* BiPd6Ti in P4/mmm, #123, neutral Pd vacancy (V_Pd) (next to 8 Pd and 4 Ti), 32-atom supercell, elemental reference states: PET-OMAD-S (machine-learned potential) E_form 2.06 eV
* GaIn5P3As3 in Cm, #8, neutral In vacancy (V_In) (site 4 of 5), 36-atom supercell, elemental reference states: r2SCAN meta-GGA (remark: doubtful) E_form 4.46 eV
* Al5In in P4/mmm, #123, neutral In-on-Al antisite (In_Al) (site 2 of 3), in the indium-rich limit, using a cell of 54 atoms: HSE06 hybrid DFT (remark: doubtful: it includes the strain energy of another functional's geometry) E_form 0.84 eV
* LaY3As4 in Cmmm, neutral La interstitial, 32-atom cell, from the pure elements: N12 (remark: doubtful: it includes the strain energy of another functional's geometry) E_form 2.04 eV
* CdSnAs2 in P-4m2, neutral Sn vacancy, 32-atom cell, from the pure elements: DFT-LDA (remark: doubtful) E_form 2.74 eV
* Al4NiPt3 in P4/mmm, #123, neutral Pt vacancy (V_Pt) (14-fold site), 32-atom supercell, elemental reference states: r2SCAN-L (remark: doubtful: it includes the strain energy of another functional's geometry) E_form 0.96 eV
* AlInPSb in Pmm2, #25, neutral In vacancy (V_In) (site 1 of 3), 24-atom supercell, elemental reference states: r2SCAN+rVV10 (remark: doubtful: it includes the strain energy of another functional's geometry) E_form 1.73 eV
* TaMo3Se7Te in Cm, neutral Mo vacancy (next to 6 Se), 24-atom cell, from the pure elements: rVV10 (remark: doubtful: it relaxed to a cell whose proportions differ from the given one's by over 8%) E_form 3.36 eV
* Sc2As in P-62m, neutral C interstitial, 27-atom cell, Sc-rich: DFT (PBEsol) E_form 0.46 eV
* Ga3PtBa in I4mm, #107, neutral Pt vacancy (V_Pt), 25-atom supercell, elemental reference states: DFT-LDA (remark: doubtful: it includes the strain energy of another functional's geometry) E_form 2.22 eV
* MgTi4O8 in I-4m2, neutral O vacancy (3-fold site), 26-atom cell, from the pure elements: HSE06 hybrid DFT (remark: doubtful: it includes the strain energy of another functional's geometry) E_form 5.65 eV
* GaAlB2P4 in Cm, neutral P-on-Ga antisite, 32-atom cell, from the pure elements: HSE06 hybrid DFT (remark: doubtful: it includes the strain energy of another functional's geometry) E_form 2.23 eV
* Tl2PdF5 in P4/mmm, #123, neutral Pd self-interstitial (Pd_i), 32-atom supercell, elemental reference states: MACE-MPA-0 (machine-learned potential) E_form 1.25 eV
* HgO in C2/c, #15, neutral Hg vacancy (V_Hg), in the mercury-rich limit, using a cell of 36 atoms: rVV10 E_form 2.35 eV
* Al3PAs2 in Pm, #6, neutral As vacancy (V_As) (site 3 of 4), 48-atom supercell, elemental reference states: MACE-MPA-0 (machine-learned potential) E_form 3.41 eV
* V2Ti4C3N3 in P3m1, #156, neutral C-on-N antisite (C_N) (site 2 of 3), 48-atom supercell, elemental reference states: r2SCAN meta-GGA E_form 1.63 eV
* AlGa5InAs7 in R3m, #160, neutral As vacancy (V_As) (site 5 of 7), 42-atom supercell, elemental reference states: MACE-MPA-0 (machine-learned potential) E_form 1.25 eV
* Ti2VMo5N4 in Pmm2, neutral N interstitial, 24-atom cell, from the pure elements: PET-OMat-S (machine-learned potential) E_form -2.82 eV
* Zr5N5O2 in C2/m, #12, neutral O vacancy (V_O), 36-atom supercell, elemental reference states: SevenNet-0 (machine-learned potential) E_form 5.51 eV
* Cu3Ni2Ba in Cmcm, #63, neutral interstitial O (O_i), 24-atom supercell, elemental reference states: r2SCAN meta-GGA E_form -2.84 eV
* Al4GaIn3N8 in Cm, #8, neutral Al vacancy (V_Al) (site 3 of 4), 32-atom supercell, elemental reference states: optPBE-vdW (remark: doubtful: it includes the strain energy of another functional's geometry) E_form 8.70 eV
* La2Pd4CuGa3 in P-4m2, neutral Ga-on-Pd antisite (site 2 of 3), 30-atom cell, from the pure elements: r2SCAN meta-GGA E_form 0.50 eV
* Al6CoRh3Ru2 in I4/mmm, #139, neutral Rh vacancy (V_Rh) (8-fold site), 24-atom supercell, elemental reference states: HSE06 hybrid DFT (remark: doubtful: it includes the strain energy of another functional's geometry) E_form 3.26 eV
* Zr10Ga3Bi3 in P-62m, neutral Bi-on-Zr antisite (next to 3 Bi, 2 Ga and 10 Zr), 32-atom cell, from the pure elements: PET-MAD-S 1.6 (machine-learned potential) E_form 2.08 eV